Simulation summary

CaRhZn in Pnma by r²SCAN => plasma frequency ωp 3.92 eV, Fermi velocity vF (rms) 5.18 ×10⁵ m/s, resistivity–mean free path product (ρλ) 17.6 ×10⁻¹⁶ Ω m², minimum unscreened plasma frequency 3.26 eV, ωp,max 4.27 eV, ρλ along the most favorable axis 15.0 ×10⁻¹⁶ Ω m²
ScNiIn in Pmma by r²SCAN => plasma frequency ωp 3.12 eV, Fermi velocity vF (rms) 2.93 ×10⁵ m/s, resistivity–mean free path product (ρλ) 16.8 ×10⁻¹⁶ Ω m², minimum unscreened plasma frequency 2.25 eV, ωp,max 4.34 eV, ρλ along the most favorable axis 9.18 ×10⁻¹⁶ Ω m²
CaHf₅N₆ in C2/m by r²SCAN => plasma frequency ωp 5.96 eV, Fermi velocity vF (rms) 8.27 ×10⁵ m/s, resistivity–mean free path product (ρλ) 12.1 ×10⁻¹⁶ Ω m², minimum unscreened plasma frequency 5.30 eV, ωp,max 6.60 eV, ρλ along the most favorable axis 10.2 ×10⁻¹⁶ Ω m²
Mg₉In₂Ga in P4/mmm by r²SCAN => plasma frequency ωp 7.31 eV, Fermi velocity vF (rms) 10.8 ×10⁵ m/s, resistivity–mean free path product (ρλ) 10.3 ×10⁻¹⁶ Ω m², minimum unscreened plasma frequency 7.12 eV, ωp,max 7.41 eV, ρλ along the most favorable axis 10.1 ×10⁻¹⁶ Ω m²
BaGaBi2 in C2/c by r²SCAN+rVV10 => plasma frequency ωp 3.31 eV, Fermi velocity vF (rms) 5.72 ×10⁵ m/s, resistivity–mean free path product (ρλ) 27.3 ×10⁻¹⁶ Ω m², minimum unscreened plasma frequency 2.33 eV, ωp,max 4.39 eV, ρλ along the most favorable axis 16.7 ×10⁻¹⁶ Ω m²
NiAlTe in R3m by r²SCAN+rVV10 => plasma frequency ωp 2.25 eV, Fermi velocity vF (rms) 4.24 ×10⁵ m/s, resistivity–mean free path product (ρλ) 44.1 ×10⁻¹⁶ Ω m², minimum unscreened plasma frequency 1.86 eV, ωp,max 2.43 eV, ρλ along the most favorable axis 37.4 ×10⁻¹⁶ Ω m²
In₈Bi₃ in C2/m by r²SCAN+rVV10 => plasma frequency ωp 6.77 eV, Fermi velocity vF (rms) 10.3 ×10⁵ m/s, resistivity–mean free path product (ρλ) 11.8 ×10⁻¹⁶ Ω m², minimum unscreened plasma frequency 6.60 eV, ωp,max 7.02 eV, ρλ along the most favorable axis 11.3 ×10⁻¹⁶ Ω m²
NiIrZnIn in F4̄3m by r²SCAN => plasma frequency ωp 5.80 eV, Fermi velocity vF (rms) 6.63 ×10⁵ m/s, resistivity–mean free path product (ρλ) 11.4 ×10⁻¹⁶ Ω m², transport spin polarization Pt 29 %
Ni₂AuGa₂ in P4/mbm by r²SCAN => plasma frequency ωp 4.60 eV, Fermi velocity vF (rms) 5.20 ×10⁵ m/s, resistivity–mean free path product (ρλ) 13.3 ×10⁻¹⁶ Ω m², minimum unscreened plasma frequency 4.17 eV, ωp,max 5.36 eV, ρλ along the most favorable axis 9.21 ×10⁻¹⁶ Ω m²
Ag2SeBr5 in Cmcm by r²SCAN+rVV10 => plasma frequency ωp 2.70 eV, Fermi velocity vF (rms) 11.2 ×10⁵ m/s, resistivity–mean free path product (ρλ) 75.5 ×10⁻¹⁶ Ω m², minimum unscreened plasma frequency 0.11 eV, ωp,max 4.67 eV, ρλ along the most favorable axis 25.2 ×10⁻¹⁶ Ω m²
Zr₂TiNiPd₃As₄ in Pm by r²SCAN => plasma frequency ωp 1.01 eV, Fermi velocity vF (rms) 1.92 ×10⁵ m/s, resistivity–mean free path product (ρλ) 101 ×10⁻¹⁶ Ω m², minimum unscreened plasma frequency 0.78 eV, ωp,max 1.17 eV, ρλ along the most favorable axis 70.8 ×10⁻¹⁶ Ω m²
LaPd3Ga2 in P6/mmm by r²SCAN => plasma frequency ωp 5.14 eV, Fermi velocity vF (rms) 6.31 ×10⁵ m/s, resistivity–mean free path product (ρλ) 12.8 ×10⁻¹⁶ Ω m², minimum unscreened plasma frequency 3.66 eV, ωp,max 7.25 eV, ρλ along the most favorable axis 7.37 ×10⁻¹⁶ Ω m²